{"formula": "cubic CZr", "sg": "Fm3̄m, #225", "case": "Li diffusing by the vacancy mechanism, substitutional on the Zr site, paired with a Zr vacancy, chemical potentials limited by the elemental phases or spontaneous vacancy formation, competing compounds neglected", "xc": "optB86b-vdW on r2SCAN geometries", "remark": "the same calculation in r2SCAN missed its lab check; diffusion in real samples may be far faster", "Ea for diffusion, equilibrium cv, Zr-rich [eV]": 9.58, "Ea for diffusion, equilibrium cv, C-rich [eV]": 8.40}